Simulation summary

Formula  Space group  System  Functional  Result
Hf3Se5S  -  substitutional tellurium impurity at the sulfur site in a sheet, 1 in every 4 substituted  LDA  ionization energy 5.79 eV
hexagonal dilithium peroxide  P63/mmc, No. 194  neutral lithium interstitial, 32-atom host supercell, O-rich regime  PBEsol+D3(BJ)  E_f 2.88 eV
boron monophosphide  P63/mmc, No. 194  atomically thin sheet, 1 ML  rev-vdW-DF2  ionization energy 5.24 eV
Ge2Sn  P-3m1, No. 164  (11-20) slab, 6.4 Å film with H-terminated surfaces  GGA-PBE  theoretical E_gap 0.84 eV
WTi3Si4  Pmm2, No. 25  substitutional manganese impurity at the titanium site (site 1 of 3), 1 in every 12 substituted  r²SCAN  energy of substitution 1.02 eV
Sn2GeSi5  P1  -  AM05  average volume per atom 24.0 Å³ per atom
Cs5Sr2Sb3  I4/mmm  -  PET-OMat-S+D3(BJ) (machine-learned potential)  enthalpy of formation -0.59 eV/atom
CoPt3Si4  Pm  neutral Si interstitial, 32-atom cell, from the pure elements  GGA-PBE  E_f 3.11 eV